## FeAl (space group Pm-3m), Hg substituting for Al, 12.5% Hg
MS0 results
remark: doubtful: the cells may be in different spin or electronic states, so their differences needn't come from the stated change
density of states within about 0.4 eV of the Fermi energy: 1.074 states/eV per atom
spin polarization around the Fermi energy: -67.58 %

## YMnRuC₂ (space group I4̄m2), V_Mn⁰, 25-atom cell
LDA results
density of states within about 0.4 eV of the Fermi energy: 0.496 states/eV per atom
M_tot per cell: 0.001 Bohr magnetons
highest spin moment of any atom: 0.000 Bohr magnetons

## Cd₂Zn₅S₅Te₂ (space group R3m), V_Te⁰ (site 2 of 2), 42-atom cell
HSE06 results
average nearest-neighbor outward relaxation at the defect site: -0.336 angstrom
largest host-atom relaxation distance: 1.058 angstrom

## Mg₃Y₃IrPt₂ (space group P6̄2m), (101̄0) surface, 18.9 Å film
SG4 results
density of states within about 0.2 eV of the Fermi energy: 0.692 states/eV per atom

## In₇GaSe₈ (space group Cm), two-dimensional crystal, 2 layers
HSE06+D3(BJ) results
remark: doubtful
IP: 6.03 eV

## Ca2Sc3Se6 (space group C2/m)
PET-MAD-S 1.6 (machine-learned potential) results
Hill shear modulus: 37.26 GPa
E_Hill: 89.97 GPa
ν_H: 0.207
v_L (polycrystal): 4.886 km/s
transverse elastic wave velocity in the polycrystal: 2.969 km/s
elastic Debye temperature θ_D: 335.8 K

## Mg₅ZnO₆ (space group P3̄m1), In_Zn, 1 in 4
r²SCAN+D3(BJ)-ATM results
ΔE_sub: 2.67 eV

## CuC₄N₂H₄Cl₂, two-dimensional crystal
LDA results
IP: 5.58 eV

## Pb₂SeS (space group P4/mmm), Cl_Se, under +0.75% of biaxial strain in the (001) plane, 1 in 8
PBEsol results
lattice parameter a: 4.281 angstrom
cell length c: 5.993 angstrom
mean dopant–neighbour distance over the 6 closest atoms: 3.084 angstrom
relative change in volume per atom: -0.029 %

## Ca₂ZrO₄ (space group Pbam), (010) surface, 19.6 Å film
SCAN+rVV10 results
IP: 5.11 eV

## TiVZn6 (space group P-6m2), neutral Zn vacancy (site 2 of 2), 24-atom cell
HSE06 results
density of states within about 0.4 eV of the Fermi energy: 0.387 states/eV per atom
spin polarization around the Fermi energy: 11.06 %
M_tot per cell: 6.841 Bohr magnetons
highest spin moment of any atom: 2.708 Bohr magnetons

## CuZnP₂O₇ (space group C2), Cu_P⁰, 33-atom cell
GAM results
calculated widest DOS gap near the Fermi level E_F: 3.380 eV
calculated E_LUMO − E_HOMO: 0.000 eV